First-principles data

* Sn(100) in contact with rock salt-structured TaN(001): r²SCAN+rVV10 θc 0 deg, separation between the metal and substrate slabs 2.71 Å
* Ta(110) in contact with LiAlO2(100): r²SCAN+rVV10 (remark: this method failed a lab check: a work of adhesion's change between two substrates) θc 125 deg
* Cd(0001) in contact with rock salt-structured TaN(001): r²SCAN+rVV10 θc 0 deg, separation between the metal and substrate slabs 2.72 Å
* NiAl(110) on LiAlO2(100) (γ-LiAlO2 structure): r²SCAN+rVV10 (remark: this method failed a lab check: a work of adhesion's change between two substrates) θc 138 deg
* Pt(111) in contact with rock salt-structured TaN(001): r²SCAN+rVV10 (remark: this method failed its lab check) θc 0 deg
* Rh(001) on TaN(001) (rock salt structure): r²SCAN+rVV10 (remark: this method failed its lab check) θc 62 deg
* Re(0001) on TaN(001) (rock salt structure): r²SCAN+rVV10 θc 81 deg, separation between the metal and substrate slabs 2.25 Å
* Os(0001) in contact with rock salt-structured TaN(001): r²SCAN+rVV10 θc 79 deg, separation between the metal and substrate slabs 2.26 Å